First-principles data

* NMe2Pr adsorbed on α-cristobalite SiO2(101) with 4.9 single silanols per nm², coverage 0.61 per nm², intact: HSE06-D3//r²SCAN+rVV10 (remark: the same calculation in r2SCAN+rVV10 missed its lab check) Ead (negative values indicate attraction to the surface) -0.98 eV
* gallium zinc oxide (amorphous, 5 Ga per 1 Zn), Ga atom (bonded to 4 O and 1 H; to 5 O without the defect; 1.73 Å from the defect) at an O vacancy holding two H (charge 0; as two H on metals; the missing O was bonded to 3 Ga; nearest metals Ga at 1.6 Å, Ga at 2.0 Å, Ga at 2.1 Å, Ga at 3.5 Å and Ga at 3.5 Å): LAK on r²SCAN geometries (remark: such values missed their lab check; a learned potential made the glass) ⁷¹Ga NMR quadrupolar coupling parameter C_Q -10.6 MHz
* wurtzite-structure AlN with 16.7% of its cation sites occupied by La, (0001) film, +3% biaxial strain, one Al40La8N48 SQS: DFT-r2SCAN (remark: not checked against measurements) open-circuit longitudinal sound velocity along the c axis 8.43 km s⁻¹
* TiN(111), with a full layer of O in the places of the next N, and H on one O in three, N atom (in C4H12N, which has no bond to the surface; bonded to 3 H and C; donating 2 H bonds to O) of reacted BuNH2 (turned into C4H12N (with H from the slab, with no bond to the surface)), coverage 1.08 per nm²: PBEsol ΔSCF on r²SCAN+rVV10 geometries (remark: its lab check passed, but had no case like this; an idealized termination; other products may be lower; the hole is probably overscreened in this small cell; a charge-transfer final state, so the main line may lie higher) binding energy Eb of the nitrogen 1s level with respect to the Fermi energy after calibration to one experimental line 402.17 eV, ΔEB(N 1s) relative to the substrate line 4.73 eV